Computed values

[DFT (r2SCAN)] Cr2Fe (Fmmm): normalized volume derivative of the magnetic moment, (V/M)(dM/dV) = 1.57, bulk modulus (K) = 86.3 GPa